Relaxed structures from a DFT study of these cases:
- C on O's site with added H near the interface of amorphous HfO2 on amorphous InGaZn4O7
- C on O's site near the interface of amorphous HfO2 on amorphous InGaZn4O7

They can include metastable forms and reference structures, such as a clean host or a free molecule. Learned potentials proposed many of the starting structures, and made any amorphous part.

A periodic cell (CGa11Hf40In11O156Zn44, charge +4), relaxed in r2SCAN:
263
Lattice="11 0 0 0 11 0 0 0 26.5684" pbc="T T T"
O 4.455 8.576 0.041
O 10.993 7.101 0.544
O 3.012 6.417 0.592
In 1.478 2.543 0.827
O 6.814 8.95 0.881
O 9.74 9.475 0.884
Zn 0.14 10.8 1.01
Zn 7.347 7.083 1.052
O 1.913 9.98 1.197
O 6.183 5.531 1.285
Zn 2.873 8.35 1.262
Zn 5.883 1.768 1.429
O 1.331 4.492 1.482
O 5.181 10.948 1.498
In 8.005 10.5 1.569
Zn 4.406 5.912 1.927
O 10.844 1.55 2.009
Zn 3.322 0.038 2.076
Zn 10.184 7.907 2.159
O 7.754 1.41 2.326
Zn 5.557 9.149 2.423
O 2.595 1.821 2.459
O 5.309 3.246 2.533
O 8.891 4.058 2.574
Zn 6.91 4.272 2.6
O 8.434 7.212 2.737
O 4.251 7.804 2.744
Ga 9.278 2.299 2.763
Zn 1.443 5.138 3.253
O 3.411 5.441 3.634
O 7.029 9.918 3.584
Zn 0.954 1.773 3.685
In 3.692 3.164 3.744
O 0.089 6.477 3.668
O 10.214 9.14 3.943
In 9.053 5.615 3.994
O 3.931 10.557 3.97
Zn 8.195 8.593 4.336
Zn 5.739 0.164 4.394
Ga 3.603 7.175 4.379
O 9.902 1.813 4.526
O 1.688 3.448 4.488
O 7.088 4.785 4.517
O 2.136 8.357 4.537
Ga 0.366 7.921 4.793
Zn 10.05 10.879 4.81
O 1.208 0.297 5.106
O 4.998 2.037 5.056
Ga 2.674 10.047 5.147
Zn 6.345 3.326 5.455
O 8.161 7.12 5.603
O 9.988 4.848 5.776
Zn 6.453 6.159 5.773
O 4.832 7.304 5.769
Zn 1.006 4.571 5.972
Zn 9.483 2.979 6.096
O 8.917 10.318 6.288
O 5.945 10.78 6.412
O 2.14 6.005 6.48
Ga 1.134 1.392 6.62
O 10.951 7.896 6.586
Zn 4.601 1.244 6.774
O 7.713 2.327 6.773
O 5.498 4.682 6.861
Zn 5.183 8.962 6.853
O 3.216 9.583 6.864
Ga 7.625 0.397 6.992
O 0.338 2.977 7.092
Zn 3.932 5.79 7.084
In 9.415 6.42 7.14
O 2.775 1.189 7.432
Zn 10.239 9.482 7.54
O 0.083 0.316 7.737
Zn 1.566 7.328 7.863
O 7.927 5.306 8.206
In 6.631 3.587 8.369
O 6.223 8.263 8.413
Ga 2.488 10.426 8.409
O 5.181 2.055 8.486
O 10.929 5.849 8.647
O 7.584 0.14 8.83
Zn 0.591 4.031 8.817
O 3.489 6.962 8.794
O 9.298 8.115 8.928
O 1.219 9.066 8.926
Zn 3.252 2.279 9.207
O 2.493 4.038 9.174
Ga 0.154 1.165 9.354
O 4.115 10.321 9.442
In 6.816 6.414 9.525
Zn 5.667 0.556 9.58
Zn 4.546 8.396 9.659
O 1.91 0.733 9.846
In 7.545 9.265 9.86
O 5.526 4.792 9.99
Ga 10.05 6.695 10.02
O 10.671 2.802 10.1
In 3.55 5.447 10.195
O 7.373 2.939 10.416
O 10.038 0.208 10.488
Zn 8.153 1.16 10.562
In 10.977 9.32 10.699
O 8.59 6.01 10.955
O 6.182 7.796 10.957
O 4.044 2.028 11.079
O 6.637 10.902 11.198
O 0.329 7.212 11.268
Zn 5.595 3.252 11.359
In 3.276 10.77 11.403
Zn 8.428 4.148 11.464
O 8.915 8.892 11.475
O 3.819 8.73 11.597
O 1.707 4.207 11.737
Zn 10.587 1.754 11.84
C 0.615 4.513 11.826
Zn 2.124 7.962 12.141
O 1.43 9.93 12.09
O 3.687 6.176 12.174
Zn 2.853 2.166 12.537
Zn 8.226 7.36 12.525
Ga 4.99 7.613 12.545
O 8.851 1.397 12.566
Zn 8.697 10.402 12.644
O 1.019 1.755 13.04
Zn 6.15 0.127 13.088
O 5.236 3.906 13.181
Zn 0.071 6.017 13.174
O 4.171 0.448 13.333
O 8.374 4.149 13.403
O 6.509 6.95 13.431
Zn 3.631 4.977 13.738
O 1.413 7.31 13.767
Zn 6.64 5.002 13.886
O 10.12 9.992 13.945
Zn 0.953 10.798 13.866
O 9.492 6.807 13.983
O 7.28 9.8 14.024
O 6.637 1.809 14.089
Ga 8.391 2.404 14.121
O 2.929 3.082 14.228
O 4.478 8.251 14.426
O 10.956 4.512 14.558
Zn 10.759 8.26 14.612
Hf 4.851 2.348 14.798
Zn 4.047 10.219 14.947
Hf 0.898 2.71 14.995
O 2.136 9.681 15.039
O 9.775 2.002 15.313
O 3.146 5.732 15.424
Hf 9.285 5.3 15.488
Hf 2.504 7.652 15.51
Hf 6.402 7.785 15.466
Hf 8.735 10.121 15.511
O 1.119 0.876 15.641
O 7.258 5.86 15.586
O 4.744 0.788 16.093
O 5.087 3.823 16.061
O 8.266 8.307 16.059
O 8.142 3.722 16.19
O 0.661 7.421 16.223
O 7.674 0.57 16.393
O 10.449 9.64 16.502
O 1.779 3.388 16.691
O 5.726 9.256 16.742
O 5.385 6.692 16.941
Hf 1.39 10.415 17.023
Hf 3.353 4.673 17.181
O 2.871 8.847 17.248
O 9.715 5.96 17.314
Hf 8.856 2.089 17.365
Hf 6.614 4.821 17.397
Hf 5.956 0.178 17.629
Hf 10.385 7.881 17.747
O 2.208 0.825 18.111
O 10.417 0.914 18.084
O 10.256 3.44 18.191
Hf 4.501 8.021 18.183
O 3.024 6.326 18.26
Hf 1.034 2.353 18.478
O 4.939 4.338 18.47
O 7.635 3.318 18.576
O 0.403 9.538 18.739
O 7.759 0.65 18.817
O 7.553 5.995 18.775
O 8.814 8.774 18.801
O 4.947 9.951 18.914
O 5.252 1.567 19.131
O 2.408 3.885 19.081
Hf 9.208 4.873 19.306
O 0.519 7.104 19.326
Hf 9.542 10.647 19.588
O 5.652 7.533 19.795
Hf 4.276 3.262 20.075
Hf 1.877 5.71 20.092
Hf 7.714 7.773 20.212
Hf 4.479 0.019 20.52
O 0.86 1.999 20.45
Hf 7.335 2.069 20.485
Hf 1.207 8.831 20.464
O 10.991 4.723 20.585
O 2.859 7.577 20.643
O 2.537 10.36 20.562
O 9.215 1.305 20.74
O 9.066 6.477 20.804
O 8.661 3.757 20.864
O 5.952 3.519 21.067
O 10.996 10.411 21.093
O 3.501 1.7 21.201
O 3.548 4.926 21.175
O 8.484 9.603 21.19
O 6.32 0.481 21.31
Hf 10.353 2.805 21.566
Hf 4.765 7.46 21.674
Hf 1.73 0.734 21.893
O 4.787 9.52 21.881
O 0.029 7.999 22.06
O 6.819 8.048 22.093
O 1.428 5.915 22.27
Hf 10.201 5.953 22.454
O 5.793 5.944 22.58
O 7.59 2.373 22.703
Hf 6.675 10.069 22.716
O 1.686 3.139 22.817
O 10.918 1.19 22.902
Hf 9.988 9.879 22.872
Hf 6.578 4.114 22.98
O 1.698 9.707 23.019
Hf 2.912 4.583 23.101
O 10.36 4.004 23.204
O 8.311 5.512 23.358
O 3.633 7.35 23.354
Hf 1.599 7.676 23.476
O 4.643 3.502 23.605
O 8.369 10.883 23.552
O 8.935 8.246 23.726
O 2.415 0.968 23.834
Hf 7.177 7.1 24.049
O 5.772 0.544 24.185
Hf 0.572 2.428 24.51
O 10.987 6.699 24.464
O 6.141 8.884 24.456
Hf 7.768 1.513 24.642
Hf 4.123 1.882 24.842
O 2.467 5.679 24.768
O 10.829 9.698 24.77
Zn 9.214 4.14 24.911
O 9.588 2.081 25.043
O 7.289 3.622 24.959
Hf 1.913 10.395 25.095
O 5.68 6.077 25.185
O 2.159 8.354 25.311
Hf 3.986 7.097 25.411
O 2.458 2.945 25.539
Hf 9.902 8.091 25.635
O 3.741 0.04 25.773
O 0.042 4.071 25.76
O 8.231 7.01 25.871
O 0.857 0.913 26.047
Hf 5.619 10.163 26.018
Zn 5.987 4.392 26.237
O 7.321 0.365 26.296
O 5.226 2.578 26.328
Hf 1.141 5.641 26.38

A periodic cell (CGa11Hf40In11O156Zn44, charge +4), relaxed in r2SCAN:
263
Lattice="11 0 0 0 11 0 0 0 26.5684" pbc="T T T"
O 4.395 8.598 0.101
O 10.957 7.14 0.549
O 2.949 6.469 0.607
O 9.719 9.519 0.833
In 1.527 2.471 0.86
O 6.788 8.989 0.873
Zn 0.188 10.78 1.014
Zn 7.319 7.11 1.067
O 6.158 5.549 1.296
Zn 2.806 8.368 1.312
O 1.344 4.453 1.422
Zn 5.865 1.773 1.46
O 1.803 9.911 1.627
In 8 10.527 1.561
O 5.13 10.959 1.558
Zn 4.382 5.958 1.903
O 10.867 1.548 2.008
Zn 10.172 7.969 2.158
Zn 3.299 10.976 2.242
O 7.768 1.43 2.317
Zn 5.572 9.143 2.444
O 2.612 1.783 2.507
O 5.337 3.244 2.582
O 8.879 4.076 2.572
Zn 6.905 4.305 2.62
Ga 9.299 2.319 2.748
O 8.425 7.253 2.712
O 4.258 7.821 2.735
Zn 1.47 5.188 3.146
O 3.41 5.457 3.62
O 7.027 9.94 3.577
Zn 0.956 1.712 3.748
In 3.689 3.189 3.741
O 0.092 6.444 3.687
O 10.236 9.119 3.93
In 8.998 5.652 3.986
O 3.924 10.486 4.105
O 1.664 3.471 4.333
Zn 5.734 0.161 4.405
Ga 3.725 7.167 4.38
Zn 8.171 8.623 4.369
O 9.907 1.794 4.506
O 7.064 4.785 4.558
O 2.184 8.246 4.691
Ga 0.374 7.901 4.782
Zn 10.053 10.866 4.776
O 4.96 1.982 5.019
O 1.16 0.224 5.241
Ga 2.647 9.985 5.256
Zn 6.337 3.259 5.367
O 8.211 7.121 5.558
Zn 0.855 4.539 5.676
O 9.91 4.814 5.734
O 4.981 7.294 5.688
Zn 6.465 6.039 5.986
Zn 9.465 2.938 6.114
O 8.828 10.276 6.187
O 5.939 10.796 6.432
O 0.038 7.898 6.608
O 7.674 2.304 6.744
Zn 5.348 8.918 6.664
Ga 0.993 1.251 6.843
Zn 4.562 1.271 6.754
O 5.247 4.425 6.773
O 1.917 5.749 6.764
O 3.275 9.376 6.937
Ga 7.627 0.406 6.99
O 0.344 2.942 6.992
In 9.386 6.397 7.119
Zn 3.669 5.253 7.417
Zn 10.11 9.423 7.437
O 2.738 1.039 7.45
Zn 1.844 7.65 7.644
O 7.565 5.391 7.811
O 10.787 0.281 7.881
Zn 0.998 4.46 8.195
O 6.335 8.261 8.242
In 6.437 3.553 8.305
O 5.1 1.91 8.524
Ga 2.822 10.401 8.472
O 10.54 5.572 8.684
O 3.378 6.97 8.825
O 9.278 8.063 8.831
O 7.675 0.159 8.856
O 1.352 9.304 8.944
O 2.711 4.118 8.954
Zn 3.224 2.295 9.28
In 6.742 6.34 9.435
Zn 4.649 8.316 9.351
Ga 0.471 10.895 9.54
Zn 5.751 0.477 9.627
O 4.261 10.203 9.646
In 7.683 9.216 9.747
O 2.058 0.733 9.953
O 5.28 4.932 9.961
Ga 9.998 6.702 10.001
O 0.232 3.037 10.2
O 7.154 3.075 10.244
In 3.275 5.586 10.426
Zn 8.075 1.343 10.515
O 6.171 7.91 10.694
C 10.721 3.856 10.797
O 8.424 5.981 10.803
O 10.251 10.829 10.873
O 3.968 2.127 11.174
Zn 5.497 3.409 11.328
O 0.242 7.028 11.286
O 6.826 10.949 11.294
Zn 8.451 4.142 11.437
In 3.357 0.064 11.618
O 8.756 8.69 11.57
In 10.898 8.991 11.845
O 9.051 2.337 11.869
O 2.156 4.701 11.997
O 3.87 6.769 12.136
Zn 10.485 1.161 12.304
Zn 2.529 2.811 12.321
Ga 5.377 7.822 12.331
O 1.741 9.887 12.293
O 4.538 9.433 12.446
Zn 8.345 7.04 12.556
Zn 8.217 10.243 12.563
Zn 0.702 5.792 12.906
Zn 2.849 8.383 12.913
O 1.095 1.67 13.095
O 5.066 4.066 13.127
Zn 5.873 10.935 13.22
O 8.178 4.252 13.418
Zn 3.469 5.254 13.492
O 6.567 7.019 13.469
O 4.064 0.664 13.638
O 9.076 0.607 13.718
O 6.541 1.838 13.784
Ga 8.31 2.347 13.778
O 9.701 6.54 13.816
O 1.626 7.313 13.895
O 10.398 9.519 13.857
Zn 6.443 5.027 13.972
Zn 1.055 10.809 14.058
O 7.114 9.646 14.187
O 2.931 3.058 14.295
O 0.18 4.452 14.325
Hf 4.826 2.409 14.69
Zn 10.872 7.84 14.657
Hf 1.079 2.783 14.981
O 4.422 8.387 15.057
Hf 9.357 5.046 15.161
Zn 4.003 10.356 15.21
O 3.174 5.737 15.303
O 2.099 9.807 15.321
Hf 8.888 10.181 15.294
O 9.264 2.918 15.431
Hf 6.543 7.891 15.463
O 7.34 5.63 15.59
O 0.598 0.995 15.748
Hf 2.604 7.643 15.87
O 8.487 8.225 15.976
O 5.099 3.91 16.059
O 4.892 0.946 16.169
O 7.887 0.599 16.327
O 0.66 7.649 16.401
O 1.849 3.413 16.745
O 10.271 9.816 16.664
O 6.062 9.388 16.879
Hf 3.396 4.73 17.022
O 9.652 5.851 16.998
O 5.666 6.879 17
Hf 1.235 10.443 17.156
Hf 9.002 2.076 17.33
Hf 6.569 5.062 17.457
O 2.921 9.124 17.507
Hf 6.133 0.307 17.594
Hf 10.045 7.867 17.553
O 3.136 6.626 17.684
O 7.647 3.418 17.82
O 2.179 0.9 18.091
O 10.365 3.496 18.091
Hf 4.667 8.286 18.095
O 10.474 0.933 18.304
Hf 1.07 2.443 18.536
O 4.886 4.571 18.502
O 7.821 0.807 18.804
O 7.722 6.094 18.81
O 0.311 9.316 18.82
O 8.676 8.804 18.853
O 5.082 10.152 18.944
O 2.343 4.069 19.147
Hf 9.506 5.087 19.15
O 0.097 6.584 19.113
O 5.378 1.744 19.241
Hf 9.479 10.625 19.609
O 5.581 7.572 19.789
Hf 4.277 3.447 20.078
O 8.657 3.599 20.333
Hf 1.622 5.679 20.255
Hf 7.665 7.756 20.282
Hf 4.45 0.155 20.51
O 0.68 2.143 20.521
Hf 7.242 2.059 20.5
O 2.495 10.518 20.548
O 2.659 7.514 20.608
Hf 1.235 8.988 20.554
O 10.861 4.699 20.8
O 9.037 1.126 20.933
O 8.939 6.441 20.982
O 3.402 1.869 21.065
O 5.958 3.606 21.109
O 10.947 10.496 21.103
O 8.427 9.556 21.242
O 3.497 5.018 21.256
O 6.213 0.583 21.466
Hf 10.05 2.781 21.602
Hf 4.666 7.435 21.643
O 4.703 9.54 21.799
Hf 1.655 0.923 21.857
O 10.988 7.999 22.019
O 6.69 8.069 22.144
O 1.337 5.887 22.367
O 5.741 5.961 22.59
Hf 10.106 5.964 22.555
O 7.768 2.57 22.654
Hf 9.868 9.926 22.827
Hf 6.526 10.068 22.769
O 1.661 3.134 22.904
O 1.694 9.671 22.899
O 10.882 1.189 22.992
Hf 6.502 4.155 23.036
O 10.236 3.973 23.244
Hf 2.872 4.591 23.166
O 3.56 7.355 23.338
O 8.219 5.498 23.481
Hf 1.52 7.693 23.476
O 4.592 3.503 23.642
O 8.254 10.897 23.567
O 2.568 0.926 23.692
O 8.859 8.253 23.73
Hf 7.092 7.134 24.076
O 5.695 0.59 24.233
O 10.928 6.731 24.495
O 6.011 8.909 24.503
Hf 0.446 2.503 24.556
Hf 7.715 1.517 24.676
O 10.814 9.67 24.674
O 2.421 5.712 24.812
Hf 4.067 1.885 24.879
Hf 1.869 10.44 24.898
O 7.168 3.577 25
Zn 9.084 4.172 24.968
O 9.502 2.085 25.148
O 5.598 6.088 25.198
O 2.149 8.445 25.279
Hf 3.922 7.158 25.422
O 2.354 2.936 25.528
Hf 9.845 8.133 25.639
O 3.627 0.045 25.82
O 10.915 4.143 25.759
O 8.174 7.05 25.881
O 0.844 0.874 25.999
Hf 5.522 10.197 26.09
O 7.242 0.414 26.324
Zn 5.889 4.397 26.277
O 5.096 2.604 26.41
Hf 1.074 5.653 26.391

A periodic cell (CGa11Hf40In11O156Zn44, charge +4), relaxed in r2SCAN:
263
Lattice="11 0 0 0 11 0 0 0 26.5684" pbc="T T T"
O 4.434 8.597 0.184
O 0.016 7.109 0.549
O 3.014 6.458 0.65
In 1.448 2.515 0.847
O 9.766 9.485 0.828
O 6.82 8.969 0.916
Zn 0.212 10.764 1.036
Zn 7.36 7.1 1.105
O 6.201 5.529 1.294
Zn 2.865 8.351 1.389
O 5.2 0.002 1.492
Zn 5.912 1.819 1.461
O 1.339 4.475 1.516
O 1.887 9.941 1.545
In 8.051 10.52 1.552
O 10.861 1.549 2.021
Zn 4.443 5.961 1.961
Zn 3.349 0.079 2.12
Zn 10.235 7.947 2.165
O 7.81 1.457 2.26
O 2.62 1.863 2.483
Zn 5.585 9.201 2.494
O 5.38 3.247 2.631
O 8.928 4.121 2.62
Zn 6.947 4.334 2.651
O 8.477 7.287 2.749
Ga 9.311 2.356 2.762
O 4.323 7.815 2.823
Zn 1.475 5.178 3.271
O 0.15 6.547 3.648
O 7.095 10.005 3.565
Zn 0.984 1.836 3.703
O 3.443 5.48 3.675
In 3.703 3.215 3.769
O 10.314 9.216 3.898
O 4.056 10.547 3.94
In 9.064 5.712 4.032
Zn 5.82 0.275 4.377
Zn 8.268 8.722 4.4
O 9.957 1.891 4.53
O 1.701 3.502 4.514
Ga 3.684 7.202 4.452
O 7.116 4.842 4.57
O 2.24 8.413 4.701
Ga 0.444 7.986 4.767
Zn 10.158 10.955 4.752
O 4.953 2.046 5.092
Ga 2.775 10.148 5.134
O 1.319 0.407 5.169
Zn 6.306 3.361 5.428
O 8.188 7.211 5.6
O 10.006 4.966 5.807
Zn 6.55 6.149 5.948
O 4.91 7.356 5.853
Zn 1.001 4.636 5.988
Zn 9.518 3.099 6.089
O 8.956 10.363 6.153
O 6.102 10.88 6.367
O 2.159 6.026 6.509
O 10.972 7.935 6.529
Ga 1.134 1.522 6.672
O 7.748 2.462 6.714
Zn 5.409 9.062 6.732
Zn 4.563 1.169 6.778
O 5.402 4.638 6.825
O 3.544 10.014 6.826
Ga 7.767 0.547 6.893
Zn 3.953 5.856 7.098
O 0.356 3.113 7.155
In 9.411 6.544 7.193
Zn 10.313 9.566 7.436
O 2.73 1.388 7.617
O 10.96 0.46 7.675
Zn 1.498 7.313 7.855
O 7.698 5.528 8.028
In 6.615 3.688 8.351
O 6.339 8.421 8.413
Ga 2.6 10.562 8.405
O 5.193 2.106 8.451
O 1.354 9.168 8.626
O 7.751 0.37 8.726
O 3.458 7.027 8.75
O 9.317 8.286 8.722
O 10.844 6.025 8.776
Zn 0.492 4.196 8.953
Zn 3.337 2.541 9.18
Ga 0.056 1.193 9.329
Zn 4.584 8.477 9.395
Zn 5.722 0.586 9.455
O 2.331 4.113 9.622
In 6.759 6.518 9.599
O 4.118 10.343 9.561
In 7.756 9.474 9.68
O 1.735 0.524 9.947
O 10.559 2.801 10.033
O 5.421 4.862 9.957
Ga 9.971 7.13 10.114
In 3.514 5.646 10.282
O 7.376 3.165 10.426
O 10.072 0.109 10.531
Zn 8.098 1.362 10.535
In 0.579 9.644 10.553
O 8.497 6.175 10.827
O 5.652 7.756 10.874
O 3.97 2.097 11.037
O 6.718 10.977 10.993
O 0.45 7.636 11.079
Zn 5.564 3.335 11.323
O 8.847 8.765 11.32
Zn 8.531 4.357 11.518
In 3.498 10.978 11.534
Zn 10.515 1.892 11.792
C 10.67 4.678 12.084
O 0.757 4.983 12.122
O 3.557 6.532 12.216
O 1.893 9.759 12.204
Zn 1.987 7.757 12.302
O 8.79 1.415 12.45
Zn 2.621 2.461 12.395
Zn 9.087 10.363 12.472
Zn 8.217 7.464 12.606
Ga 5.031 7.888 12.634
O 4.794 9.769 12.681
Zn 6.399 10.935 12.93
O 0.902 1.731 12.988
O 5.022 3.962 13.125
O 8.123 4.185 13.434
O 6.498 6.997 13.444
O 3.571 0.954 13.494
Zn 3.482 5.14 13.709
O 9.568 6.56 13.689
Zn 6.419 5.04 13.828
O 7.63 9.713 13.765
O 6.489 1.726 13.864
O 10.288 9.848 13.914
Zn 1.082 10.721 13.921
Ga 8.247 2.393 13.985
Zn 10.763 8.01 14.048
O 2.596 3.414 14.08
O 1.552 7.289 14.064
O 4.457 8.107 14.536
Hf 4.695 2.243 14.616
Zn 4.046 10.292 14.604
Hf 0.778 2.659 14.928
O 10.712 4.444 14.969
O 9.732 1.979 15.052
Zn 1.026 5.716 15.175
O 2.277 9.697 15.265
Hf 8.967 5.546 15.407
O 3.011 5.668 15.544
Hf 8.602 9.735 15.524
O 1.038 0.844 15.621
Hf 6.229 7.634 15.568
O 6.774 5.657 15.733
O 8.389 7.687 15.721
Hf 2.787 7.787 15.839
O 4.876 0.659 15.914
O 4.839 3.632 16.065
O 8.157 3.694 16.081
O 7.884 0.492 16.293
O 0.895 7.189 16.447
O 6.61 9.377 16.464
O 10.377 9.448 16.5
O 1.679 3.273 16.721
O 4.75 7.26 16.908
Hf 8.999 2.034 17.023
Hf 1.248 10.441 17.081
Hf 3.244 4.457 17.215
O 9.689 5.9 17.313
Hf 6.548 4.267 17.365
Hf 6.113 0.083 17.489
O 2.619 8.854 17.629
Hf 10.459 7.751 17.713
O 10.428 0.797 17.999
O 7.316 2.538 18.142
O 10.195 3.36 18.144
O 2.151 0.803 18.157
O 2.883 6.101 18.363
O 4.841 4.178 18.5
Hf 0.937 2.285 18.555
O 7.468 5.431 18.646
Hf 4.075 7.875 18.663
O 8.76 8.495 18.729
O 4.954 9.812 18.697
O 0.277 9.436 18.797
O 7.628 0.098 18.889
O 5.215 1.446 19.151
O 2.334 3.731 19.191
Hf 9.345 4.927 19.216
O 0.469 6.97 19.423
Hf 9.473 10.447 19.51
O 5.694 7.39 19.855
Hf 4.244 3.154 20.147
Hf 7.248 1.819 20.222
Hf 1.846 5.561 20.156
Hf 7.716 7.753 20.287
O 8.577 3.495 20.386
O 2.499 10.252 20.447
Hf 4.436 10.906 20.354
O 0.666 1.95 20.532
O 2.951 7.528 20.508
Hf 1.156 8.743 20.48
O 9.072 1.036 20.697
O 10.916 4.645 20.678
O 8.962 6.339 20.829
O 3.42 1.556 21.132
O 5.976 3.29 21.089
O 8.616 9.376 21.126
O -0.001 10.334 21.112
O 3.613 4.91 21.176
O 6.218 0.412 21.334
Hf 10.014 2.638 21.598
Hf 4.818 7.363 21.736
Hf 1.659 0.632 21.817
O 4.704 9.433 21.808
O 10.983 7.94 22.102
O 6.777 8.07 22.191
O 1.458 5.933 22.268
Hf 10.238 5.86 22.432
O 5.876 5.85 22.614
O 7.968 2.446 22.661
Hf 9.893 9.816 22.831
Hf 6.406 10.102 22.849
O 10.899 1.136 22.926
Hf 6.646 4.003 22.933
O 1.798 9.635 22.935
O 1.841 3.281 22.982
O 10.371 3.909 23.175
Hf 3.063 4.697 23.171
O 3.597 7.193 23.328
O 8.351 5.462 23.398
Hf 1.554 7.653 23.526
O 8.252 10.821 23.458
O 4.713 3.463 23.618
O 2.396 0.981 23.756
O 8.872 8.239 23.797
Hf 7.174 7.049 24.09
O 5.73 0.54 24.203
Hf 0.632 2.448 24.464
O 10.977 6.655 24.49
O 5.938 8.794 24.529
Hf 7.861 1.464 24.643
O 10.882 9.589 24.666
Hf 4.093 1.899 24.878
O 7.273 3.533 24.927
Zn 9.23 4.106 24.9
O 2.488 5.697 24.864
Hf 1.903 10.412 24.967
O 9.631 2.038 25.084
O 5.646 6.064 25.223
O 2.24 8.408 25.29
Hf 3.999 7.167 25.468
O 2.462 2.894 25.611
Hf 9.888 8.069 25.651
O 3.699 0.023 25.76
O 0.059 4.049 25.759
O 8.222 6.973 25.908
O 0.881 0.846 26.033
Hf 5.581 10.158 26.109
O 7.354 0.312 26.249
Zn 5.99 4.381 26.228
O 5.206 2.58 26.361
Hf 1.147 5.62 26.431
